Computed values

According to r2SCAN meta-GGA, Ca3NiN2O (space group P4/mmm) (remark: not the ground state) has a magnetic moment of 0.3 μB/atom. According to r2SCAN meta-GGA, SrMnSb2 (space group P4/nmm) ((001) biaxial strain, ε_∥ = +1.5%, ε_⊥ = 0) has a magnetic moment of 0.0 μB/atom. At the PBEsol+SOC level, MgLa2FeO6 (space group C2/m) shows a magnetic moment of 0.2 μB/atom. At the PBEsol+SOC level, manganese aluminum (MnAl) (space group P4/mmm) shows a magnetic moment of 1.1 μB/atom. According to r2SCAN+SOC, VCo (space group Pm-3m) (under uniaxial strain of +1.5% in the [111] direction) has a magnetic moment of 1.0 μB/atom. According to r2SCAN+SOC, Lu2CrAlO6 (space group P4/mmm) (remark: not the ground state) has a magnetic moment of 0.3 μB/atom. At the DFT (PBEsol) level, Co2PtCu (space group Pmmm) shows a magnetic moment of 0.9 μB/atom. At the HSE06 hybrid DFT level, MnGeSe4 (space group C2/m) (spins antiparallel between neighbouring (010) planes) shows a magnetic moment of 0.0 μB/atom. According to r2SCAN meta-GGA, UCo5Si3 (space group P4/mmm) has a magnetic moment of 0.8 μB/atom. According to WC, TiMoCo3Pt3 (space group P-4m2) has a magnetic moment of 0.4 μB/atom. According to HSE06 hybrid DFT, Mg4MnCd3S4Te4 (space group Cm) (+4.5% uniaxial strain along [010]) has a magnetic moment of 0.3 μB/atom. According to sX-LDA, RhMnNi2Se8 (space group C2/m) (at 4 GPa) (remark: not the ground state; doubtful) has a magnetic moment of 0.2 μB/atom. According to DFT (PBEsol), LuMn2Sn2 (space group I4/mmm) ((100) biaxial strain, ε_∥ = -4.5%, ε_⊥ = 0) (remark: not the ground state) has a magnetic moment of 0.2 μB/atom. According to vdW-DF2, Ni5Cu7 (space group P3m1) (-1.2% biaxial strain parallel to (0001)) has a magnetic moment of 0.1 μB/atom. At the HSE06 hybrid DFT level, Co3CuNi4 (space group Cm) (-3% biaxial strain parallel to (001)) shows a magnetic moment of 1.1 μB/atom. According to HSE06 hybrid DFT, Ta3RhFe2Al3 (space group P-62m) (constrained to the Hf3RhFe2Al3 lattice) has a magnetic moment of 0.5 μB/atom.